## trigonal CrF6InSn (space group P3, trigonal), nanosheet, 1L nanosheet
r2SCAN+rVV10 results
remark: doubtful
formation energy: -2.5 eV/atom

## Ca3CuN2O (space group P4/mmm), (110) surface, 9.8 Å film
BEEF-vdW results
density of states within about 0.2 eV of the Fermi level: 0.615 states/eV per atom

## hexagonal CuHfZn (space group P-6m2, hexagonal), neutral copper-on-hafnium antisite defect, supercell of 36 atoms
v2-sregTM results
density of states within about 0.4 eV of the Fermi level: 0.690 states/eV per atom

## monoclinic Ag4Au3Sn2 (space group C2/m, monoclinic), neutral gold monovacancy (next to 8 Ag and 4 Sn), 36-atom cell, μi = μi(pure element)
r2SCAN meta-GGA results
formation energy: 0.5 eV

## InAl5As6 (space group R3), neutral As vacancy (site 4 of 4), 24-atom cell
r2SCAN meta-GGA results
largest spin moment on one atom: 0.076 μB

## hexagonal AuSiY(11-20) surface (space group P-6m2, hexagonal), film 8.5 angstroms in thickness
r2SCAN meta-GGA results
surface energy: 1.5 J/m2

## Hf2WIrO8 (space group Cmm2), neutral Hf vacancy (site 2 of 2), 24-atom cell
GGA-PBEsol results
density of states within about 0.4 eV of the Fermi level: 0.409 states/eV per atom

## tetragonal MoTa2(110) surface (space group I4/mmm, tetragonal), film 6.8 angstroms in thickness
rMS-RPBEl results
density of states within about 0.2 eV of the Fermi level: 1.035 states/eV per atom

## hexagonal B4RuW(11-20) surface (space group P-6m2, hexagonal), film 4.4 angstroms in thickness
r2SCAN meta-GGA results
work function: 4.8 eV

## SnGe7 (space group P-4m2), neutral Ge vacancy (site 4 of 4), 32-atom cell, Sn-rich
SCAN+rVV10 results
remark: doubtful: it includes the strain energy of another functional's geometry
formation energy: 2.8 eV

## trigonal CoS2Ti6 (space group P31m, trigonal)
HSE06 hybrid DFT results
density of states within about 0.4 eV of the Fermi level: 0.457 states/eV per atom

## A15 V3Au (space group Pm-3n), Cd substituting for V, 1 in 24
HSE06 hybrid DFT results
density of states within about 0.4 eV of the Fermi level: 0.771 states/eV per atom

## B11 AuTi, hafnium substituting for gold, sublattice concentration 1/16
GGA-PBEsol results
density of states within about 0.4 eV of the Fermi level: 0.729 states/eV per atom

## monoclinic Cs3Hg2RbSn2 (space group Pm, monoclinic)
GGA-PBEsol results
calculated widest gap near the Fermi level: 0.363 eV
calculated gap between filled and empty levels: 0.363 eV

## tetragonal Ir2MgY3(110) surface (space group P4/mmm, tetragonal), film 9.8 angstroms in thickness
GGA-PBEsol results
surface energy: 1.2 J/m2

## zircon-type lutetium orthovanadate, gallium substituting for vanadium, sublattice concentration 1/6
AM05 results
net spin moment of the cell: 2 μB
largest spin moment on one atom: 0.378 μB

## orthorhombic Co2NiPd6(100) surface (space group Fmmm, orthorhombic), film 5.7 angstroms in thickness
GGA-PBEsol results
surface energy: 2.1 J/m2

## trigonal AsCuMg(11-20) surface (space group P3m1, trigonal), film 6.2 angstroms in thickness
r2SCAN meta-GGA results
surface energy: 0.7 J/m2

## monoclinic ordered InP0.6As0.4 (space group C2/m, monoclinic), tin substituting for phosphorus (site 2 of 2), sublattice concentration 1/9
HSE06 hybrid DFT results
substitution energy: 0.6 eV

## tetragonal Cu4P2Sc (space group P42/mnm, tetragonal), neutral phosphorus monovacancy, supercell of 28 atoms
r2SCAN meta-GGA results
density of states within about 0.4 eV of the Fermi level: 0.300 states/eV per atom

## rhombohedral SbTeY2 (space group R-3m, rhombohedral), neutral antimony monovacancy, 28-atom cell, μi = μi(pure element)
r2SCAN meta-GGA results
formation energy: 3.9 eV

## L21 MgNi2Sb(110) surface, film 4.3 angstroms in thickness
r2SCAN meta-GGA results
work function: 3.7 eV

## cubic K2O6SnTa (space group Fm-3m, cubic), neutral oxygen monovacancy, supercell of 30 atoms
GGA-PBEsol results
density of states within about 0.4 eV of the Fermi level: 0.379 states/eV per atom

## monoclinic BiCa2MnO6(010) surface (space group C2/m, monoclinic), film 11.1 angstroms in thickness
r2SCAN meta-GGA results
remark: not the ground state
density of states within about 0.2 eV of the Fermi level: 0.130 states/eV per atom
spin polarisation near the Fermi level: 41.60 %
largest spin moment on one atom: 2.709 μB

## tetragonal As2BaNiV(100) surface (space group I-4m2, tetragonal), film 5.9 angstroms in thickness
GGA-PBEsol results
magnetic moment: 0.2 μB/atom

## cubic GeMn2Ta (space group Fm-3m, cubic)
PBEsol+DMFT results
largest lasting moment of a d shell in the paramagnet: 0.719 μB
largest instantaneous moment of a d shell: 2.067 μB
mass enhancement of the quasiparticles: 1.769

## cubic Ni (nickel) (space group Fm-3m, cubic), (111) face, film 14.0 angstroms in thickness
MEAM (force field) results
surface energy: 1.6 J/m2
measured: Ni (Fm-3m): mean surface energy 1.9 J/m²

## Pb4SnS5 (space group I4/m), (110) surface, 6.6 Å film
PET-OMat-S (machine-learned potential) results
surface energy: 0.3 J/m2

## tetragonal Bi2O2Se (bismuth oxyselenide) (space group I4/mmm, tetragonal), sulfur substituting for selenium, sublattice concentration 1/5
GGA-PBEsol results
substitution energy: 0.0 eV

## La2O3-type uranium sesquinitride(10-11) surface, film 8.3 angstroms in thickness
GGA-PBEsol results
surface energy: 1.4 J/m2

## monoclinic Br2Po2Th (space group C2/m, monoclinic)
PET-MAD-S 1.6 (machine-learned potential) results
lowest optical phonon at the zone centre (negative if imaginary): 41.19 cm⁻¹

## trigonal Ni2RhTe6 (space group P-31m, trigonal)
PET-OMat-S (machine-learned potential) results
volume: 24 Å³/atom